Compound; Symmetry; Case; Theory; Remark; Result
hydroxylated α-Al2O3(0001), with 15.3 bridging OH per nm²; -; "O atom (in a molecule with no bond to the surface; bonded to C; accepting 2 H bonds from O) of intact adsorbed benzaldehyde, coverage 0.73 per nm²"; r²SCAN on r²SCAN+rVV10 geometries; less sure, as electrons probably drifted into a level that the hole pulls down; "Bader charge on O in the core-hole state, including the charge of the hole -0.71 e; ΔN_Bader of the adsorbate (core-hole state minus ground state, overestimates charge transfer) 0.25"
monoclinic HfO2; P21/c; Sr on Hf's site next to a vacancy of O, charge 0, on the O site with 3 Hf at 2.04 to 2.14 Å; r2SCAN meta-GGA; -; Q_O (Bader, single atom at r = 5.0 Å from the defect centre) -1.33 e